crystal; case; method; remark; result
amorphous In-Ga oxide (In:Ga = 1:1); "O atom (bonded to 3 In; 2.45 Å from the defect) at an O vacancy (charge +2; the missing O was bonded to 3 In and 1 Ga; nearest metals In at 2.4 Å, In at 2.4 Å, Ga at 2.5 Å, In at 2.6 Å and Ga at 3.1 Å)"; LAK on r2SCAN geometries; "such values missed their lab check; a learned potential made the glass; includes a lasting rearrangement of the glass"; quadrupole coupling C_Q of ¹⁷O 3.75 MHz
amorphous In-Zn-O with In:Zn = 5:1; "O atom (bonded to 4 In; 3.34 Å from the defect) at an O vacancy with one H 2.3 Å away (charge -1; as H on metal; the missing O was bonded to 1 In and 2 Zn; the metals nearest to the vacant site are Zn at 1.5 Å, Zn at 1.6 Å, In at 1.8 Å, In at 3.0 Å and In at 3.7 Å)"; r2SCAN; "such values missed their lab check; a learned potential made the glass; it may ionize in a larger cell; metals trap two of the electrons, and in HSE06 such forms are almost never as stable as charge +1"; "quadrupole coupling C_Q of ¹⁷O 2.05 MHz; field-gradient asymmetry η 0.56"
amorphous In-Ga-O with In:Ga = 2:1; "O atom (bonded to 4 In; 3.18 Å from the defect) at interstitial H (charge -1; as a hydroxyl; nearest metals In at 2.5 Å, In at 2.6 Å, In at 2.7 Å, Ga at 2.8 Å and Ga at 3.1 Å)"; r2SCAN; "such values missed their lab check; a learned potential made the glass; metals trap two of the electrons, and in HSE06 such forms are almost never as stable as charge +1; includes a lasting rearrangement of the glass"; "quadrupole coupling C_Q of ¹⁷O 2.20 MHz; field-gradient asymmetry η 0.78"
amorphous In-Ga-Zn-O (In:Ga:Zn = 3:1:1); "O atom (bonded to 1 In and 1 Ga; 2.41 Å from the defect) at interstitial H (charge +1; as a hydroxyl; nearest metals In at 2.5 Å, Ga at 2.6 Å, In at 2.7 Å, In at 2.7 Å and In at 2.7 Å)"; HSE06 on r2SCAN geometries; "such values missed their lab check; a learned potential made the glass"; quadrupole coupling C_Q of ¹⁷O 4.96 MHz